Calculated properties

compound	space group	system	theory	lattice constant a [Å]	lattice constant b [Å]	lattice constant c [Å]	density [g/cm³]	mean distance to the nearest neighbour [Å]	shortest distance from Si to its first shell of neighbours [Å]
GeSiN2O	Cc, no. 9	+1.5% equibiaxial strain in (010)	GGA-PBEsol	9.286	5.606	5.066	3.646	1.705	1.636